Task: estimate the r2SCAN+rVV10 result for TlPb8O4Br9 (P4/n, #85).
Answer: calculated electronic band gap 3.19 eV